DFT-r2SCAN gives AlFe₁₄Ga (Cmmm) a PDOS(E_F) of iron 3d orbitals per eV per atom of Fe of 0.51, a PDOS(E_F) of gallium 4s orbitals per eV per atom of Ga of 0.041, a PDOS(E_F) of gallium 4p orbitals per eV per atom of Ga of 0.24 and a PDOS(E_F) of aluminum 3p orbitals per eV per atom of Al of 0.21.
DFT-r2SCAN predicts that Ag₃In₂Sr₂ (Cmcm) has a PDOS(E_F) of strontium 4d orbitals per eV per atom of Sr of 0.47, a PDOS(E_F) of silver 4d orbitals per eV per atom of Ag of 0.035, a PDOS(E_F) of indium 5s orbitals per eV per atom of In of 0.060 and a PDOS(E_F) of indium 5p orbitals per eV per atom of In of 0.47.
DFT-r2SCAN gives GaRu₆Zr₅ (Immm) a PDOS(E_F) of zirconium 4d orbitals per eV per atom of Zr of 0.15, a PDOS(E_F) of ruthenium 4d orbitals per eV per atom of Ru of 0.15, a PDOS(E_F) of gallium 4s orbitals per eV per atom of Ga of 0.032 and a PDOS(E_F) of gallium 4p orbitals per eV per atom of Ga of 0.18.
DFT-r2SCAN predicts that Ba₅MgZn₄ (P4/mmm) has a PDOS(E_F) of barium 5d orbitals per eV per atom of Ba of 0.93 and a PDOS(E_F) of zinc 3d orbitals per eV per atom of Zn of 0.005.
DFT-r2SCAN predicts that Cu₅La₂Pd₅ (Pmmm) has a PDOS(E_F) of lanthanum 5d orbitals per eV per atom of La of 0.54, a PDOS(E_F) of lanthanum 4f orbitals per eV per atom of La of 0.056, a PDOS(E_F) of palladium 4d orbitals per eV per atom of Pd of 0.18 and a PDOS(E_F) of copper 3d orbitals per eV per atom of Cu of 0.089.
DFT-r2SCAN gives Ga₂La₃Pt₄ (C2/m) a PDOS(E_F) of lanthanum 5d orbitals per eV per atom of La of 0.95, a PDOS(E_F) of lanthanum 4f orbitals per eV per atom of La of 0.11, a PDOS(E_F) of platinum 5d orbitals per eV per atom of Pt of 0.26, a PDOS(E_F) of gallium 4s orbitals per eV per atom of Ga of 0.056 and a PDOS(E_F) of gallium 4p orbitals per eV per atom of Ga of 0.89.
DFT-r2SCAN predicts that Os₂PuSi₂ (I4/mmm) has a PDOS(E_F) of plutonium 6d orbitals per eV per atom of Pu of 0.55, a PDOS(E_F) of plutonium 5f orbitals per eV per atom of Pu of 1.34, a PDOS(E_F) of osmium 5d orbitals per eV per atom of Os of 0.65 and a PDOS(E_F) of silicon 3p orbitals per eV per atom of Si of 0.17.
DFT-r2SCAN gives HoIrSn (P6̄2m) a PDOS(E_F) of holmium 5d orbitals per eV per atom of Ho of 0.61, a PDOS(E_F) of iridium 5d orbitals per eV per atom of Ir of 0.50, a PDOS(E_F) of tin 5s orbitals per eV per atom of Sn of 0.018 and a PDOS(E_F) of tin 5p orbitals per eV per atom of Sn of 0.55.
r2SCAN+U predicts that O₁₀PaPu₄ (I4/m) has a PDOS(E_F) of protactinium 6d orbitals per eV per atom of Pa of 0.013, a PDOS(E_F) of protactinium 5f orbitals per eV per atom of Pa of 0.097, a PDOS(E_F) of plutonium 6d orbitals per eV per atom of Pu of 0.022, a PDOS(E_F) of plutonium 5f orbitals per eV per atom of Pu of 1.59 and a PDOS(E_F) of oxygen 2p orbitals per eV per atom of O of 0.023.
DFT-r2SCAN gives Nb4Mo2Sn3C3 (C2/c) a PDOS(E_F) of niobium 4d orbitals per eV per atom of Nb of 0.80, a PDOS(E_F) of molybdenum 4d orbitals per eV per atom of Mo of 0.99, a PDOS(E_F) of tin 5s orbitals per eV per atom of Sn of 0.038, a PDOS(E_F) of tin 5p orbitals per eV per atom of Sn of 0.23 and a PDOS(E_F) of carbon 2p orbitals per eV per atom of C of 0.096.
DFT-r2SCAN gives GeMg₈Pt₂ (C2/m) a PDOS(E_F) of platinum 5d orbitals per eV per atom of Pt of 0.11, a PDOS(E_F) of germanium 4s orbitals per eV per atom of Ge of 0.029 and a PDOS(E_F) of germanium 4p orbitals per eV per atom of Ge of 0.36.
DFT-r2SCAN gives Mo₃Ti₂V₂ (C2/m) a PDOS(E_F) of titanium 3d orbitals per eV per atom of Ti of 0.86, a PDOS(E_F) of vanadium 3d orbitals per eV per atom of V of 1.03 and a PDOS(E_F) of molybdenum 4d orbitals per eV per atom of Mo of 0.56.
r2SCAN+rVV10 predicts that KTa₂Te₄ (C2/m) has a PDOS(E_F) of tantalum 5d orbitals per eV per atom of Ta of 1.03, a PDOS(E_F) of tellurium 5s orbitals per eV per atom of Te of 0.006 and a PDOS(E_F) of tellurium 5p orbitals per eV per atom of Te of 0.28.
DFT-r2SCAN predicts that cubic NbO₃Sr has a PDOS(E_F) of strontium 4d orbitals per eV per atom of Sr of 0.046, a PDOS(E_F) of niobium 4d orbitals per eV per atom of Nb of 0.97 and a PDOS(E_F) of oxygen 2p orbitals per eV per atom of O of 0.053.
DFT-r2SCAN gives CoSc₄Sn (C2/c) a PDOS(E_F) of scandium 3d orbitals per eV per atom of Sc of 0.65, a PDOS(E_F) of cobalt 3d orbitals per eV per atom of Co of 0.20, a PDOS(E_F) of tin 5s orbitals per eV per atom of Sn of 0.017 and a PDOS(E_F) of tin 5p orbitals per eV per atom of Sn of 0.22.
DFT-r2SCAN gives Ga₆Mg₃Zn₅ (Pmmn) a PDOS(E_F) of zinc 3d orbitals per eV per atom of Zn of 0.012, a PDOS(E_F) of gallium 4s orbitals per eV per atom of Ga of 0.089 and a PDOS(E_F) of gallium 4p orbitals per eV per atom of Ga of 0.36.
DFT-r2SCAN gives NiAsP (P21/c) a PDOS(E_F) of nickel 3d orbitals per eV per atom of Ni of 0.31, a PDOS(E_F) of arsenic 4s orbitals per eV per atom of As of 0.042, a PDOS(E_F) of arsenic 4p orbitals per eV per atom of As of 0.22 and a PDOS(E_F) of phosphorus 3p orbitals per eV per atom of P of 0.20.
r2SCAN+rVV10 predicts that Na₃PaPu₂Te₆ (C2/m) has a PDOS(E_F) of protactinium 6d orbitals per eV per atom of Pa of 0.069, a PDOS(E_F) of protactinium 5f orbitals per eV per atom of Pa of 0.37, a PDOS(E_F) of plutonium 6d orbitals per eV per atom of Pu of 0.068, a PDOS(E_F) of plutonium 5f orbitals per eV per atom of Pu of 4.08, a PDOS(E_F) of tellurium 5s orbitals per eV per atom of Te of 0.002 and a PDOS(E_F) of tellurium 5p orbitals per eV per atom of Te of 0.022.
DFT-r2SCAN gives Al₄Ca₂MgPt₃ (P4̄m2) a PDOS(E_F) of calcium 3d orbitals per eV per atom of Ca of 0.45, a PDOS(E_F) of platinum 5d orbitals per eV per atom of Pt of 0.25 and a PDOS(E_F) of aluminum 3p orbitals per eV per atom of Al of 0.61.
DFT-r2SCAN gives Co₄La₃Zn₂ (C2/m) a PDOS(E_F) of lanthanum 5d orbitals per eV per atom of La of 0.76, a PDOS(E_F) of lanthanum 4f orbitals per eV per atom of La of 0.084, a PDOS(E_F) of cobalt 3d orbitals per eV per atom of Co of 0.54 and a PDOS(E_F) of zinc 3d orbitals per eV per atom of Zn of 0.011.
DFT-r2SCAN gives In₆Mg₅ (P1̄) a PDOS(E_F) of indium 5s orbitals per eV per atom of In of 0.097 and a PDOS(E_F) of indium 5p orbitals per eV per atom of In of 0.46.
DFT-r2SCAN gives Ga₅HfRu₆ (Cmmm) a PDOS(E_F) of hafnium 5d orbitals per eV per atom of Hf of 0.20, a PDOS(E_F) of ruthenium 4d orbitals per eV per atom of Ru of 1.32, a PDOS(E_F) of gallium 4s orbitals per eV per atom of Ga of 0.021 and a PDOS(E_F) of gallium 4p orbitals per eV per atom of Ga of 0.15.
DFT-r2SCAN predicts that La₃Ru₂ (R3̄c) has a PDOS(E_F) of lanthanum 5d orbitals per eV per atom of La of 0.39, a PDOS(E_F) of lanthanum 4f orbitals per eV per atom of La of 0.028 and a PDOS(E_F) of ruthenium 4d orbitals per eV per atom of Ru of 0.19.
DFT-r2SCAN gives AuBa₂Ga₄Ge₃ (P4̄m2) a PDOS(E_F) of barium 5d orbitals per eV per atom of Ba of 0.38, a PDOS(E_F) of gold 5d orbitals per eV per atom of Au of 0.082, a PDOS(E_F) of gallium 4s orbitals per eV per atom of Ga of 0.11, a PDOS(E_F) of gallium 4p orbitals per eV per atom of Ga of 0.28, a PDOS(E_F) of germanium 4s orbitals per eV per atom of Ge of 0.068 and a PDOS(E_F) of germanium 4p orbitals per eV per atom of Ge of 0.23.
DFT-r2SCAN gives AgInMg₂ (P4/mmm) a PDOS(E_F) of silver 4d orbitals per eV per atom of Ag of 0.027, a PDOS(E_F) of indium 5s orbitals per eV per atom of In of 0.12 and a PDOS(E_F) of indium 5p orbitals per eV per atom of In of 0.39.
DFT-r2SCAN gives NiSr₄Zn₃ (Pmm2) a PDOS(E_F) of strontium 4d orbitals per eV per atom of Sr of 0.71, a PDOS(E_F) of nickel 3d orbitals per eV per atom of Ni of 0.40 and a PDOS(E_F) of zinc 3d orbitals per eV per atom of Zn of 0.006.
DFT-r2SCAN gives FeGa₃Ta₂ (P6₃/mmc) a PDOS(E_F) of tantalum 5d orbitals per eV per atom of Ta of 0.39, a PDOS(E_F) of iron 3d orbitals per eV per atom of Fe of 0.60, a PDOS(E_F) of gallium 4s orbitals per eV per atom of Ga of 0.009 and a PDOS(E_F) of gallium 4p orbitals per eV per atom of Ga of 0.079.
DFT-r2SCAN gives AuBiMg₂Pd₄ (R3̄m) a PDOS(E_F) of palladium 4d orbitals per eV per atom of Pd of 0.25, a PDOS(E_F) of gold 5d orbitals per eV per atom of Au of 0.084, a PDOS(E_F) of bismuth 6s orbitals per eV per atom of Bi of 0.074 and a PDOS(E_F) of bismuth 6p orbitals per eV per atom of Bi of 0.63.
DFT-r2SCAN predicts that GaMgZn (Amm2) has a PDOS(E_F) of zinc 3d orbitals per eV per atom of Zn of 0.014, a PDOS(E_F) of gallium 4s orbitals per eV per atom of Ga of 0.047 and a PDOS(E_F) of gallium 4p orbitals per eV per atom of Ga of 0.66.
DFT-r2SCAN gives SnZn₂ (Cmcm) a PDOS(E_F) of zinc 3d orbitals per eV per atom of Zn of 0.009, a PDOS(E_F) of tin 5s orbitals per eV per atom of Sn of 0.064 and a PDOS(E_F) of tin 5p orbitals per eV per atom of Sn of 0.44.
r2SCAN+rVV10 gives Ag2NiV2Te6 (P-1) a PDOS(E_F) of silver 4d orbitals per eV per atom of Ag of 0.011, a PDOS(E_F) of nickel 3d orbitals per eV per atom of Ni of 0.093, a PDOS(E_F) of vanadium 3d orbitals per eV per atom of V of 0.46, a PDOS(E_F) of tellurium 5s orbitals per eV per atom of Te of 0.005 and a PDOS(E_F) of tellurium 5p orbitals per eV per atom of Te of 0.19.
DFT-r2SCAN gives C₄Hf₃Mo (R3̄m) a PDOS(E_F) of hafnium 5d orbitals per eV per atom of Hf of 0.099, a PDOS(E_F) of molybdenum 4d orbitals per eV per atom of Mo of 0.74 and a PDOS(E_F) of carbon 2p orbitals per eV per atom of C of 0.15.